First-principles data

Within r2SCAN, Ca2NpVO6 (P21/c) is found to have a total magnetic moment per atom of 0.40 Bohr magnetons per atom.
Within r2SCAN, Pu$_{2}$Sc$_{2}$CBi$_{2}$ (I4/mmm) is found to have a total magnetic moment per atom of 1.71 Bohr magnetons per atom.
K3Ba2UO6 (C2/m) was studied in r2SCAN+U, where its total magnetic moment per atom equals 0.08 Bohr magnetons per atom.
Within r2SCAN, Ce$_{2}$AgO$_{2}$Se$_{2}$ (P$\bar{4}$m2) is found to have a total magnetic moment per atom of 0.14 Bohr magnetons per atom.